Calculated properties

| Compound | Space group | System | Functional | Remark | Total magnetic moment per atom [μB/atom] |
|---|---|---|---|---|---|
| hexagonal LaCo4Zn | #187 | - | SCAN | - | 0.87 |
| As2FeAlO6 | R3m | - | PBE | - | 0.50 |
| trigonal RuCo2 | #164 | - | LAK | not the ground state | 1.63 |
| trigonal Fe2Ni | #164 | (10-10) surface, 3.5 Å film | PBEsol | - | 2.20 |
| orthorhombic FeCoNi | #44 | (010) surface, 3.5 Å film | PBEsol | - | 1.81 |
| cobalt | - | (001)-oriented film, about 10 Å thick, with Pt for the outermost Co | PBEsol | doubtful | 1.23 |
| orthorhombic Mo3Fe2CoB3 | #38 | - | TPSS | - | 0.32 |
| orthorhombic Fe2MnPtNi4 | #25 | - | LDA | - | 1.39 |